Simulation summary

Formula  System  Theory  Remark  log₁₀ P in mol/(m·s·Pa) at 200 °C (dilute gas, median over one cell)  log₁₀ P in mol/(m·s·Pa) at 400 °C (dilute gas, median over one cell)
amorphous-phase ZnSnO3  one H2O molecule  transition-state theory on rev-vdW-DF2 on r2SCAN+rVV10 geometries  not checked against measurements; a learned potential made the glass; for the intact gas, which may also react with the glass; may be too low, as a cell with no path isn't counted; uncertain by an order of magnitude or more; a real film may be far more permeable  -46.7  -37.7